[transition-state theory on RPBE//r2SCAN+rVV10] (2×1) Si(100) with one hydrogen atom chemisorbed on each atom of the surface dimers, etch step (*Si)2(*SiH)Si(OH) + H2O(g) → (*Si)(*SiH)Si(OH)2 + *SiH (H2O breaking the Si-Si back bond), 1.18 nm² cell (remark: r2SCAN+rVV10 missed its lab check on barriers): log10 of the rate of crossing the barrier in s⁻¹ (from the gas at 1 Torr, per free site, 25 °C) = -25.0, log10 of the rate of crossing the barrier in s⁻¹ (from the gas at 1 Torr, per free site, 250 °C) = -13.6, log10 of the rate of crossing the barrier in s⁻¹ (from the gas at 1 Torr, per free site, 600 °C) = -7.4
[transition-state theory on ωB97M-V//r2SCAN+rVV10] amorphous SiO2 slab with an areal density of 4.1 OH per nm², etch step (*O)Si(OH)3 + H2O(g) → *OH + Si(OH)4(g) (H2O breaking the last Si-O back bond; once the site has reacted with 1 H2O), at a site where one Si atom starts bonded to O at 1.61, O at 1.62, O at 1.63, O at 1.64 Å, 1.45 nm² cell (remark: r2SCAN+rVV10 missed its lab check on barriers; a higher saddle may lie on the way; one patch of a glass that a learned potential made; one site of one small amorphous model; the surface is metastable, as it has a lower form): log10 of the rate of crossing the barrier in s⁻¹ (from the gas at 1 Torr, per free site, 25 °C) = -14.0, log10 of the rate of crossing the barrier in s⁻¹ (from the gas at 1 Torr, per free site, 250 °C) = -7.2, log10 of the rate of crossing the barrier in s⁻¹ (from the gas at 1 Torr, per free site, 600 °C) = -3.5, log10 of the rate constant of crossing the barrier in s⁻¹ (from the adsorbed state, 25 °C) = -13.8, log10 of the rate constant of crossing the barrier in s⁻¹ (from the adsorbed state, 250 °C) = -2.5, log10 of the rate constant of crossing the barrier in s⁻¹ (from the adsorbed state, 600 °C) = 3.5
[transition-state theory on RPBE//r2SCAN+rVV10] β-Si3N4(0001) with 6.0 OH and 6.0 NH per nm², etch step (*N)2SiF2 + H2O(g) → (*N)SiF2(OH) + *NH (H2O breaking the Si-N back bond; once the site has reacted with 1 HF; the site also has a dative bond to *NH2), 1.50 nm² cell (remark: r2SCAN+rVV10 missed its lab check on barriers; the surface is metastable, as it has a lower form): log10 of the rate of crossing the barrier in s⁻¹ (from the gas at 1 Torr, per free site, 250 °C) = -7.3, log10 of the rate of crossing the barrier in s⁻¹ (from the gas at 1 Torr, per free site, 600 °C) = -3.8, log10 of the rate constant of crossing the barrier in s⁻¹ (from the adsorbed state, 25 °C) = -9.3, log10 of the rate constant of crossing the barrier in s⁻¹ (from the adsorbed state, 250 °C) = -0.2, log10 of the rate constant of crossing the barrier in s⁻¹ (from the adsorbed state, 600 °C) = 4.7
[transition-state theory on rev-vdW-DF2//r2SCAN+rVV10] Ge(111), with one H on each top Ge atom, etch step (*Ge)GeF3 + HF(g) → *GeH + GeF4(g) (HF breaking the last Ge-Ge back bond; once the site has reacted with 2 HF), 1.25 nm² cell (remark: r2SCAN+rVV10 missed its lab check on barriers; a barrierless path may exist; other bonds change too): log10 of the rate of crossing the barrier in s⁻¹ (from the gas at 1 Torr, per free site, 25 °C) = -22.4, log10 of the rate of crossing the barrier in s⁻¹ (from the gas at 1 Torr, per free site, 250 °C) = -11.6, log10 of the rate of crossing the barrier in s⁻¹ (from the gas at 1 Torr, per free site, 600 °C) = -5.8, log10 of the rate constant of crossing the barrier in s⁻¹ (from the adsorbed state, 25 °C) = -18.6, log10 of the rate constant of crossing the barrier in s⁻¹ (from the adsorbed state, 250 °C) = -5.6, log10 of the rate constant of crossing the barrier in s⁻¹ (from the adsorbed state, 600 °C) = 1.4
[transition-state theory on r2SCAN+rVV10] H-covered pseudomorphic Si0.5Ge0.5(001)-2×1 with the in-plane lattice of Si, film strain −2.0%, reaction GeH4(g) + H* → GeH3* + H2(g) (exchange with a surface group; the molecule's Ge atom gives one of its own H atoms to the leaving group, and takes the surface's) at a surface Si atom, 2.36 nm² cell (remark: not checked against measurements; a lower path may exist; one random arrangement of the alloy): log10 of the rate of crossing the barrier in s⁻¹ (from the gas at 1 Torr, per free site, 400 °C) = -9.2, log10 of the rate of crossing the barrier in s⁻¹ (from the gas at 1 Torr, per free site, 600 °C) = -5.9, log10 of the rate of crossing the barrier in s⁻¹ (from the gas at 1 Torr, per free site, 800 °C) = -3.8, log10 of the rate of crossing the barrier in s⁻¹ (from the gas at 1 Torr, per free site, 1000 °C) = -2.3
[transition-state theory on HSE06-D3(BJ)//r2SCAN+rVV10] uncovered GaAs (110) crystal face, etch step HF(g) → F (on 1 Ga) + H (on 1 As) (HF splitting its H-F bond, starting over Ga and As), 1.35 nm² cell (remark: not checked against measurements): log10 of the rate of crossing the barrier in s⁻¹ (from the gas at 1 Torr, per free site, 250 °C) = 4.1, log10 of the rate of crossing the barrier in s⁻¹ (from the gas at 1 Torr, per free site, 600 °C) = 3.6, log10 of the rate constant of crossing the barrier in s⁻¹ (from the adsorbed state, 25 °C) = 7.1, log10 of the rate constant of crossing the barrier in s⁻¹ (from the adsorbed state, 250 °C) = 9.3, log10 of the rate constant of crossing the barrier in s⁻¹ (from the adsorbed state, 600 °C) = 10.6
[transition-state theory on rev-vdW-DF2//r2SCAN+rVV10] 4H-SiC(0001), with one H on each top Si atom, etch step (*C)3SiH + HF(g) → (*C)3SiF + H2(g) (HF replacing H), 0.98 nm² cell (remark: r2SCAN+rVV10 missed its lab check on barriers; on the hexagonally stacked one of this polytype's two terraces): log10 of the rate of crossing the barrier in s⁻¹ (from the gas at 1 Torr, per free site, 25 °C) = -18.3, log10 of the rate of crossing the barrier in s⁻¹ (from the gas at 1 Torr, per free site, 250 °C) = -9.0, log10 of the rate of crossing the barrier in s⁻¹ (from the gas at 1 Torr, per free site, 600 °C) = -4.0, log10 of the rate constant of crossing the barrier in s⁻¹ (from the adsorbed state, 25 °C) = -11.3